compound & space group & system & lab value & functional & remark & computed smallest direct gap [eV] \\
\hline
In2ScAlN4 (indium scandium aluminum nitride) & Cm & with the lattice vectors of In2GaAlN4 & - & RPBE & - & 1.257 \\
CdZnS2 (cadmium zinc sulfide) & P3m1 & - & - & HSE & - & 2.439 \\
ZnO (zinc oxide) & P42/mnm & - & ZnO (wurtzite, P63mc): band gap 3.44 eV (low temperature) & GW (G0W0@PBE) & - & 1.896 \\
LuF3 & P-3m1 & +1.5% shear strain between [1-100] and [11-20] & - & GGA-PBEsol & - & 6.676 \\
GeSnSSe & R3m & - & - & GW (G0W0@PBEsol) & doubtful: the gap is so narrow that the bands may be crossed or inverted & 0.115 \\
zinc blende ZnS & F-43m & (001) plane strained biaxially by +2.4% & unstrained ZnS (β, F-43m): band gap 3.66 eV & GW (G0W0@PBE) & - & 2.943 \\
rutile SnO2 & P42/mnm & +0.8% biaxial strain in the (001) plane & unstrained SnO2 (rutile, P42/mnm): band gap 3.6 eV (direct, low temperature) & r²SCAN & - & 1.688 \\
In2GaAl2P5 (indium gallium aluminum phosphide) & R3m & +2.4% uniaxial deformation along [1-100] & - & GGA-PBEsol & - & 0.927 \\
KBaI2Br & P4/mmm & - & - & GGA-PBEsol & - & 3.381 \\
CaZn2PAs & P3m1 & - & - & r²SCAN & - & 1.121 \\
Zn6S3SeTe2 & Pmm2 & - & - & DFT-LDA & - & 1.075 \\
InGaP2 & P3m1 & +4.5% shear strain between [11-20] and [1-100] & unstrained Ga0.5In0.5P (alloy, F-43m): band gap 1.98 eV & GGA-PBE & - & 0.566 \\